Compound; Case; Functional; Shortest nonbonded distance from adsorbate P to surface H [Å]; Largest change in P-H bond length on adsorption [Å]
PH3 adsorbed on an α-cristobalite SiO2(101) slab carrying 4.9 OCH3 per nm²; associative (non-dissociative) adsorption at 0.61 nm⁻²; r2SCAN+rVV10; 2.88; 0.003